Computed values

Within optB88-vdW//rev-vdW-DF2, Al(CH3CH(CH2)CH3)2Cl adsorbed on a (10-11)-oriented, aluminum-terminated Ni2Al3 substrate (remark: the same calculation in rev-vdW-DF2 missed its lab check on binding energies) is found to have a harmonic free energy of adsorption at 10 Pa (200 °C) of -0.73 eV, a harmonic free energy of adsorption at 10 Pa (300 °C) of -0.44 eV and a harmonic free energy of adsorption at 10 Pa (400 °C) of -0.15 eV. AlF3 surface species on a NiAl(100) slab with aluminum termination was studied in optB88-vdW//rev-vdW-DF2 (remark: the same calculation in rev-vdW-DF2 missed its lab check on binding energies), where its harmonic free energy of adsorption at 10 Pa (200 °C) equals -1.53 eV, its harmonic free energy of adsorption at 10 Pa (300 °C) equals -1.28 eV and its harmonic free energy of adsorption at 10 Pa (400 °C) equals -1.03 eV. Al(CH3CH(CH2)CH3)2(acac) adsorbed on Al/Cu-terminated θ-CuAl2(101) (acac: acetylacetonate) was studied in rev-vdW-DF2 (remark: this method missed its lab check on binding energies), where its harmonic free energy of adsorption at 10 Pa (200 °C) equals 0.41 eV, its harmonic free energy of adsorption at 10 Pa (300 °C) equals 0.75 eV and its harmonic free energy of adsorption at 10 Pa (400 °C) equals 1.08 eV. Within rev-vdW-DF2, Al(CH3CH(CH2)CH3)3 on Al-terminated RuAl(100) (remark: this method missed its lab check on binding energies) is found to have a harmonic free energy of adsorption at 10 Pa (200 °C) of -0.18 eV, a harmonic free energy of adsorption at 10 Pa (300 °C) of 0.13 eV and a harmonic free energy of adsorption at 10 Pa (400 °C) of 0.44 eV. Within rev-vdW-DF2, AlF2I adsorbed on Al-terminated D023-ZrAl3(110) (remark: this method missed its lab check on binding energies) is found to have a harmonic free energy of adsorption at 10 Pa (200 °C) of -1.06 eV, a harmonic free energy of adsorption at 10 Pa (300 °C) of -0.79 eV and a harmonic free energy of adsorption at 10 Pa (400 °C) of -0.51 eV. Within optB88-vdW//rev-vdW-DF2, Al(CH3CH(CH2)CH3)2(acac) adsorbed on Al/Cu-terminated η2-CuAl(001) (axes b < c < a) (acac: acetylacetonate) (remark: the same calculation in rev-vdW-DF2 missed its lab check on binding energies) is found to have a harmonic free energy of adsorption at 10 Pa (200 °C) of -1.11 eV, a harmonic free energy of adsorption at 10 Pa (300 °C) of -0.76 eV and a harmonic free energy of adsorption at 10 Pa (400 °C) of -0.42 eV.